Calculated properties

According to HISS, a Ge vacancy near the SiO₂/Si₀.₅Ge₀.₅(001) interface (Si₀.₅Ge₀.₅ strained to Si) (3.3 Å into the Si0.5Ge0.5 from interface 2, at a site bonded to 2 Ge + 2 Si) (remark: one site in one model; not converged with the cell's size; the same calculation in HSE06 missed its lab check) has a defect transition level (+1/0) above EV of Si₀.₅Ge₀.₅ of 0.14 eV. At the HSE06 level, a Si vacancy (V_Si) near the interface of a coherent Si₀.₅Ge₀.₅ film on Si(001) (4.8 Å into the Si from interface 1, at a site bonded to 4 Si) (remark: one site in one model; one charge is only metastable; this method missed its lab check) shows a defect transition level (+1/0) above EV of Si₀.₅Ge₀.₅ of -0.34 eV, a trap depth below the Si₀.₅Ge₀.₅ conduction band edge, +1/0 transition of 1.07 eV, a +1/0 CTL with respect to the VBM of Si of 0.17 eV and an Ec − E(+1/0), Si of 0.95 eV.